Simulation summary

HSE06 on r2SCAN geometries gives an In atom (bonded to 5 O; 3.48 Å from the defect) at interstitial H (charge -1; as H on metal; nearest metals Zn at 1.6 Å, Zn at 1.7 Å, Ga at 2.5 Å, Ga at 2.8 Å and In at 3.5 Å) in amorphous InGaZnO4 (remark: such values missed their lab check, which had only other elements; a learned potential made the glass; usually not the lowest form at this charge; includes a lasting rearrangement of the glass) a ¹¹⁵In C_Q of 339 MHz.
HISS + transition-state theory with r2SCAN prefactors predicts that interstitial H in amorphous Ga-Zn oxide (Ga:Zn = 1:5) (150-atom sample no. 5) (remark: a learned potential made the glass; the activation energy is too high, to judge by measurements) has a trap-limited defect diffusivity at 100 °C as log10(D in cm²/s), E<sub>F</sub> at the CBM, trapping in charge state -1 of -18.8, a trap-limited defect diffusivity at 200 °C as log10(D in cm²/s), E<sub>F</sub> at the CBM, trapping in charge state -1 of -14.8, a trap-limited defect diffusivity at 300 °C as log10(D in cm²/s), E<sub>F</sub> at the CBM, trapping in charge state -1 of -12.3 and a trap-limited defect diffusivity at 400 °C as log10(D in cm²/s), E<sub>F</sub> at the CBM, trapping in charge state -1 of -10.5.
ωB97M-V//ωB97X-D3(BJ) predicts that the gas-phase ion-pair formation e⁻ + PhCHO → Ph⁻ + HCO⁺ + e⁻ (parent molecule: benzaldehyde) (remark: not checked against measurements) has an E<sub>th</sub> (thermochemical, 0 K) of 11.30 eV.
ωB97X-D3(BJ) predicts that gaseous W(OSiF(OSiH3)2)F5 has an electric dipole moment of 2.22 D.
scalar-relativistic PBE0 predicts that a single gas-phase pair of neutral S and V atoms (classical trajectories on the repulsive branch of the lowest potential curve found, at the stated c.m. energy) (remark: not checked against measurements) has an elastic momentum-transfer cross section Q<sub>m</sub> at 100 eV of 3.11 Å², an elastic momentum-transfer cross section Q<sub>m</sub> at 300 eV of 1.87 Å², an elastic momentum-transfer cross section Q<sub>m</sub> at 1000 eV of 0.891 Å² and an elastic momentum-transfer cross section Q<sub>m</sub> at 3000 eV of 0.398 Å².
transition-state theory on optB88-vdW//r2SCAN+rVV10 predicts that the reaction O-H* + MoCp2H2 → O-MoH2(C5H5)* + CpH (MoCp2H2 = bis(cyclopentadienyl)dihydridomolybdenum) at a full inhibitor layer of (dimethylamino)trimethylsilane (bound by SiMe3(NMe2) + H* → SiC3H9* + C2H7N; 2.7 per nm²) on OH-terminated amorphous Al<sub>2</sub>O<sub>3</sub> (7.2 OH nm⁻²) (1.11 nm² slab cell, gas phase at 10 Pa) (remark: not checked against measurements; from a constrained structure, not a true saddle; one patch of a glass that a learned potential made; the slab has a lower form; with estimated vibrations) has a log10 of the forward rate constant from the adsorbed state (s⁻¹) at 250 °C of -28.4.
r2SCAN+rVV10 predicts that atomic Cl on mono-H-terminated Ge(110) (areal density of adsorbates: 0.74 nm⁻²) (remark: not checked against measurements; a bond of the surface opens) has an energy of adsorption, negative when adsorption is favorable of -1.67 eV and an energy of adsorption from half an isolated Cl<sub>2</sub> molecule of -0.36 eV.
RPBE ΔSCF on r2SCAN+rVV10 geometries gives an Al atom (bonded to 3 C, and to 2 Ru and Al of the surface) of intact adsorbed AlEt3 on bare RuAl(110) (coverage 1.00 per nm²) (remark: its lab check passed, but had no case like this) an Al 2p3/2 relative binding energy (substrate line set to zero) of 0.61 eV.
ωB97X-D3(BJ) gives the transition state of the gas-phase protolysis Rh(C2H4)2(acac) + HCl → Rh(C2H4)2Cl + Hacac (singlet path; Hacac: acetylacetone (enol), acac: acetylacetonate) a d(H–O) of the forming bond of 1.22 angstrom and a Mayer bond order of the incipient H···O bond of 0.38.
r2SCAN on r2SCAN+rVV10 geometries predicts that the Zr_Hf defect at the head-to-tail 90° (011) domain wall in Pca21 HfO<sub>2</sub> (twin law (a,b,c) → (a,c,b), defect of charge 0 at (0.5, 0.5, 0) in the nonpolar parent-phase cell, 1 defect/74 Å² of wall) (remark: not checked against measurements) has a defect–wall interaction energy, with attraction counted as positive of 0.050 eV and an energy difference between the two domains (absolute value) of 0.000 eV.
DFT-LDA gives Mg-substituted polar orthorhombic Hf<sub>0.5</sub>Zr<sub>0.5</sub>O<sub>2</sub> with Mg on 3.12% of cation sites and 1.56% of the O sites vacant to compensate it (biaxially strained (+1%) (111) film, single Zr<sub>16</sub>Hf<sub>15</sub>MgO<sub>63</sub> SQS, coherent polarization reversal through the tetragonal structure) (remark: the same calculation in r2SCAN+rVV10 missed its lab check; the tetragonal structure is distorted; real films switch at far lower fields) a forward intrinsic coercive field (maximum-slope estimate from the switching path) of 10.7 MV/cm and an intrinsic E<sub>c</sub> from the steepest slope of the path (backward) of 9.9 MV/cm.
optB88-vdW//rev-vdW-DF2 gives the reaction CH3CH2C(O)CHCHCCHCH* + O* → CH3CH2C(O)CCHCCHCH* + OH* on Mo(110) (remark: the same calculation in rev-vdW-DF2 missed its lab check) an activation barrier with respect to the separately adsorbed reactants of 1.47 eV.